DFT results

CaFe2O4-type strontium yttrium oxide
functional: the Bethe-Salpeter equation (on r2SCAN's bands, from G0W0's gap)
calculated photon energy of the first bright exciton (counted from G0W0's gap): 6.04 eV

ZnSnO2F2 (Pmma), element: Sn
functional: r2SCAN, harmonic
lowest optical phonon at Γ (negative if imaginary) by r2SCAN: 49 cm⁻¹
highest phonon at Γ without the LO shift by r2SCAN: 770 cm⁻¹
lowest phonon among the waves that double the cell (negative if imaginary) by r2SCAN: 22 cm⁻¹
most imaginary phonon (negative, or 0 if there is none) by r2SCAN: 0 cm⁻¹
top of the phonon spectrum by r2SCAN: 770 cm⁻¹
mean phonon frequency by r2SCAN: 319 cm⁻¹